Computed values

formula	functional	remark	n-type Schottky barrier height [eV]	p-type Schottky barrier height [eV]
cubic tantalum nitride (100)/orthorhombic perovskite barium titanate (100) Schottky contact	r2SCAN+rVV10 with HSE06 band edges	this method failed a lab check: a barrier's change between two metals on one substrate	0.134	3.38
tantalum disulfide (0001)/molybdenum diselenide (0001) Schottky contact	r2SCAN+rVV10 with HSE06 band edges	this method failed a lab check: a barrier's change between two metals on one substrate	1.24	0.163
Fm-3m Al(111) on R-3m KPrS2(0001)	r2SCAN+rVV10 with HSE06 band edges	this method failed a lab check: a barrier's change between two metals on one substrate; 4f levels left out	2.77	0.306
ditantalum nitride (10-10)/GeAsSe (001) Schottky contact	r2SCAN+rVV10 with HSE06 band edges	this method failed a lab check: a barrier's change between two metals on one substrate	1.18	1.10
thorium monoselenide (100)/MgTe2O5 (010) Schottky contact	r2SCAN+rVV10 with HSE06 band edges	this method failed a lab check: a barrier's change between two metals on one substrate	1.09	2.18
titanium (10-10)/monoclinic zirconia (11-1) Schottky contact, fit 3	r2SCAN+rVV10 with HSE06 band edges	this method failed a lab check: a barrier's change between two metals on one substrate	1.06	4.14
P63/mmc AlTi4N3(0001) on Pnma Sb2Se3(101)	r2SCAN+rVV10 with HSE06 band edges	this method failed a lab check: a barrier's change between two metals on one substrate	0.828	0.513
Im-3m Cs(110) on Fd-3m La2Hf2O7(110)	r2SCAN+rVV10 with HSE06 band edges	this method failed a lab check: a barrier's change between two metals on one substrate	0.982	4.92